Simulation summary

molybdenite (molybdenum disulfide) (space group P63/mmc), sulfur vacancy, 2H polytype, at the measured lattice, charge 0 by DFT (r2SCAN) (remark: such values missed their lab check, which had only other elements) → initial-state S 2p binding-energy shift from the perfect crystal (mean over 6 atoms 4.4 Å from the defect's centre) 0.08 eV